Crystal	Symmetry	System	Method	Result
orthorhombic Mo3Gd2O12	-	Cu in an interstitial position	DFT (r2SCAN)	Cu–host binding energy for a single guest atom -2.15 eV; excess volume of the cell with one added Cu atom over the pristine cell -9.5 Å^3; Δμ_tot of the cell upon incorporation of a single Cu atom 1 Bohr magnetons
KCu2VS4	Ama2	Ni on Cu's site	r2SCAN, against HSE06's band edges	donor ionization energy 1.60 eV; ionisation energy of the defect's deepest level with respect to the closer band edge 0.80 eV; acceptor energy level E_A measured from the top of the valence band 1.31 eV; classical carrier capture barrier ΔE_b 1.00 eV; acceptor-related emission peak energy 1.04 eV
Ga2PbTe2Se2	Pccn	non-spin-polarized	HSEsol	calculated band gap 1.84 eV
Cu2CdSiSe4	Pmn21	interstitial F	the study of a defect (r2SCAN, against HSE06's band edges)	energy of formation of the defect with the Fermi energy at the gap centre, in the growth limit that favours it 1.40 eV; interstitial formation energy at mid-gap (elemental reference) -2.71 eV